Task: estimate the ωB97X-D3(BJ) result for the product complex of the gas-phase ligand exchange Cu(acac)2 + Al(C2H5)3 → Cu(C2H5)(acac) + Al(C2H5)2(acac) (doublet; acac: acetylacetonate).
Answer: entropy at 298 K and 1 bar relative to the separated reactants -186.1 J/(mol K), total Hirshfeld charge on the first reactant's atoms 0.19 e and net spin population on the first reactant's atoms 0.72

Q: What does ωB97X-D3(BJ) give for the entrance-channel complex of the gas-phase SiH₂ClCH₃ + AlH₃ → SiH₃Cl + AlH₂(CH₃) exchange reaction (S = 0)?
A: The entropy at 298 K and 1 bar relative to the separated reactants is -129.3 J/(mol K), the Cl-Al distance (additional bond between the two reactants) is 2.50 Å, the Cl-Al Mayer bond order (additional bond between the two reactants) is 0.36 and the total Hirshfeld charge on the first reactant's atoms is 0.24 e.

Q: What does ωB97X-D3(BJ) give for the pre-reactive complex in the gas-phase insertion reaction of MoOCl₄ with GeH₂ to give MoO(GeH₂Cl)Cl₃ (S = 0)?
A: The entropy at 298 K and 1 bar relative to the separated reactants is -151.1 J/(mol K), the Mo-H distance (additional bond between the two reactants) is 2.06 Å, the Mo-H Mayer bond order (additional bond between the two reactants) is 0.32 and the total Hirshfeld charge on the first reactant's atoms is 0.07 e.

Q: What does ωB97X-D3(BJ) give for the gas-phase adduct of PtF₆ with HI preceding protonolysis to PtF₅I and HF (triplet multiplicity)?
A: The entropy at 298 K and 1 bar relative to the separated reactants is -99.2 J/(mol K), the F-I distance (additional bond between the two reactants) is 2.38 Å, the F-I Mayer bond order (additional bond between the two reactants) is 0.35, the total Hirshfeld charge on the first reactant's atoms is -0.55 e and the net spin population on the first reactant's atoms is 1.25.

Task: estimate the ωB97X-D3(BJ) result for the reactant complex of the gas-phase protolysis Cu(P(CH3)3)(acac) + HCl → Cu(P(CH3)3)Cl + Hacac (singlet; Hacac: acetylacetone (enol), acac: acetylacetonate).
Answer: entropy at 298 K and 1 bar relative to the separated reactants -152.4 J/(mol K) and total Hirshfeld charge on the first reactant's atoms 0.30 e

Task: estimate the ωB97X-D3(BJ) result for the product complex of the gas-phase protolysis Ni(EtCp)2 + CH3OH → Ni(CH3O)(EtCp) + EtCpH (triplet; EtCpH: 1-ethylcyclopentadiene).
Answer: entropy at 298 K and 1 bar relative to the separated reactants -151.2 J/(mol K), total Hirshfeld charge on the first reactant's atoms 0.25 e and net spin population on the first reactant's atoms 1.81

Task: estimate the ωB97X-D3(BJ) result for the reactant complex of the gas-phase ligand exchange WOF4 + Al(N(CH3)2)3 → WO(N(CH3)2)F3 + Al(N(CH3)2)2F (S = 0).
Answer: entropy at 298 K and 1 bar relative to the separated reactants -183.2 J/(mol K), O-Al distance (additional bond between the two reactants) 1.88 Å, O-Al Mayer bond order (additional bond between the two reactants) 0.59 and total Hirshfeld charge on the first reactant's atoms -0.08 e

Task: estimate the ωB97X-D3(BJ) result for the reactant complex of the gas-phase protolysis Ta(OH)I4 + H2O → Ta(OH)2I3 + HI (singlet).
Answer: entropy at 298 K and 1 bar relative to the separated reactants -141.2 J/(mol K) and total Hirshfeld charge on the first reactant's atoms -0.20 e

Q: What does ωB97X-D3(BJ) give for the reactant complex of the gas-phase abstraction TiCpCl3 + SiCl3 → TiCpCl2 + SiCl4 (calculated as a doublet)?
A: The entropy at 298 K and 1 bar relative to the separated reactants is -178.6 J/(mol K), the total Hirshfeld charge on the first reactant's atoms is 0.07 e and the net spin population on the first reactant's atoms is 0.09.

Task: estimate the ωB97X-D3(BJ) result for the reactant complex of the gas-phase ligand exchange Cu(acac)2 + BCl3 → Cu(acac)Cl + BCl2OC(CH3)(CHC(CH3)(O)) (doublet; acac: acetylacetonate).
Answer: entropy at 298 K and 1 bar relative to the separated reactants -174.1 J/(mol K), total Hirshfeld charge on the first reactant's atoms 0.39 e and net spin population on the first reactant's atoms 1.00

Q: What does ωB97X-D3(BJ) give for the PtH₂(CO)₂···AlH₂Cl product complex formed by gas-phase ligand exchange between PtHCl(CO)₂ and AlH₃ (S = 0)?
A: The entropy at 298 K and 1 bar relative to the separated reactants is -154.0 J/(mol K), the Pt-Al distance (additional bond between the two reactants) is 2.49 Å, the Pt-Al Mayer bond order (additional bond between the two reactants) is 0.44, the Pt-H distance (additional bond between the two reactants) is 1.76 Å, the Pt-H Mayer bond order (additional bond between the two reactants) is 0.45 and the total Hirshfeld charge on the first reactant's atoms is 0.02 e.

Q: What does ωB97X-D3(BJ) give for the Hf(CH₃)Cl₃···Ga(CH₃)₂Cl product complex formed by gas-phase ligand exchange between HfCl₄ and Ga(CH₃)₃ (S = 0)?
A: The entropy at 298 K and 1 bar relative to the separated reactants is -156.2 J/(mol K), the Cl-Ga distance (additional bond between the two reactants) is 2.38 Å, the Cl-Ga Mayer bond order (additional bond between the two reactants) is 0.49 and the total Hirshfeld charge on the first reactant's atoms is -0.06 e.

Task: estimate the ωB97X-D3(BJ) result for the reactant complex of the gas-phase protolysis Rh(C2H4)2Cp + CH3C(O)OH → Rh(CH3C(O)O)(C2H4)2 + CpH (singlet).
Answer: entropy at 298 K and 1 bar relative to the separated reactants -171.9 J/(mol K) and total Hirshfeld charge on the first reactant's atoms 0.05 e

Task: estimate the ωB97X-D3(BJ) result for the reactant complex of the gas-phase oxygen transfer IrCp + N2O → IrOCp + N2 (triplet multiplicity).
Answer: entropy at 298 K and 1 bar relative to the separated reactants -148.3 J/(mol K), Ir-N distance (shorter additional bond between the two reactants) 1.84 Å, Ir-N Mayer bond order (shorter additional bond between the two reactants) 1.29, Ir-N distance (longer additional bond between the two reactants) 3.02 Å, Ir-N Mayer bond order (longer additional bond between the two reactants) 0.14 and total Hirshfeld charge on the first reactant's atoms 0.21 e

Task: estimate the ωB97X-D3(BJ) result for the post-reactive complex in the gas-phase reaction of Si(OCH₃)₄ with N₂H₄ to give Si(NHNH₂)(OCH₃)₃ and CH₃OH (S = 0).
Answer: entropy at 298 K and 1 bar relative to the separated reactants -139.5 J/(mol K) and total Hirshfeld charge on the first reactant's atoms -0.02 e

Q: What does ωB97X-D3(BJ) give for the reactant complex of the gas-phase protolysis Ni(EtCp)2 + HCOOH → Ni(EtCp)(HCOO) + EtCpH (triplet; EtCpH: 1-ethylcyclopentadiene)?
A: The entropy at 298 K and 1 bar relative to the separated reactants is -151.3 J/(mol K), the total Hirshfeld charge on the first reactant's atoms is 0.05 e and the net spin population on the first reactant's atoms is 1.99.

Q: What does ωB97X-D3(BJ) give for the entrance-channel complex of the gas-phase ZrH₂Cl₂ + BH₃ → ZrH₃Cl + BH₂Cl exchange reaction (S = 0)?
A: The entropy at 298 K and 1 bar relative to the separated reactants is -145.9 J/(mol K), the Zr-B distance (additional bond between the two reactants) is 2.28 Å, the Zr-B Mayer bond order (additional bond between the two reactants) is 0.57, the Zr-H distance (additional bond between the two reactants) is 2.10 Å, the Zr-H Mayer bond order (additional bond between the two reactants) is 0.26 and the H-B distance (additional bond between the two reactants) is 1.26 Å.

Q: What does ωB97X-D3(BJ) give for the post-reactive complex in the gas-phase reaction of SiH₂I₂ with CH₃C(O)OH to give SiH₂IOC(CH₃)(O) and HI (S = 0)?
A: The entropy at 298 K and 1 bar relative to the separated reactants is -132.8 J/(mol K) and the total Hirshfeld charge on the first reactant's atoms is 0.10 e.

Q: What does ωB97X-D3(BJ) give for the reactant complex of the gas-phase ligand exchange TaH2Cl3 + BH3 → TaH3Cl2 + BH2Cl (singlet)?
A: The entropy at 298 K and 1 bar relative to the separated reactants is -158.5 J/(mol K), the Ta-B distance (additional bond between the two reactants) is 2.22 Å, the Ta-B Mayer bond order (additional bond between the two reactants) is 0.65, the Ta-H distance (additional bond between the two reactants) is 2.08 Å, the Ta-H Mayer bond order (additional bond between the two reactants) is 0.28 and the H-B distance (additional bond between the two reactants) is 1.27 Å.

Task: estimate the ωB97X-D3(BJ) result for the Ga(CH₃)₂Br···BBr₂CH₃ product complex formed by gas-phase ligand exchange between Ga(CH₃)₃ and BBr₃ (S = 0).
Answer: entropy at 298 K and 1 bar relative to the separated reactants -175.2 J/(mol K), Ga-Br distance (additional bond between the two reactants) 2.52 Å, Ga-Br Mayer bond order (additional bond between the two reactants) 0.50 and total Hirshfeld charge on the first reactant's atoms 0.09 e

Task: estimate the ωB97X-D3(BJ) result for the complex of Rh(SiCl₃)Cl₂ with SiCl₄ resulting from gas-phase silyl group transfer between RhCl₃ and Si₂Cl₆ (S = 0) (remark: a ground state's spin is unsure).
Answer: entropy at 298 K and 1 bar relative to the separated reactants -194.0 J/(mol K)

Task: estimate the ωB97X-D3(BJ) result for the reactant complex of the gas-phase protolysis TaH3Cp2 + HBr → TaH3CpBr + CpH (S = 0).
Answer: entropy at 298 K and 1 bar relative to the separated reactants -134.9 J/(mol K) and total Hirshfeld charge on the first reactant's atoms 0.10 e

Q: What does ωB97X-D3(BJ) give for the gas-phase adduct of Hf(NH₂)Cl₃ with NH₃ preceding protonolysis to Hf(NH₂)₂Cl₂ and HCl (S = 0)?
A: The entropy at 298 K and 1 bar relative to the separated reactants is -166.0 J/(mol K) and the total Hirshfeld charge on the first reactant's atoms is -0.27 e.

Q: What does ωB97X-D3(BJ) give for the product complex of the gas-phase protolysis NiCp2 + PH3 → Ni(PH2)Cp + CpH (triplet multiplicity)?
A: The entropy at 298 K and 1 bar relative to the separated reactants is -109.8 J/(mol K), the total Hirshfeld charge on the first reactant's atoms is 0.20 e and the net spin population on the first reactant's atoms is 1.82.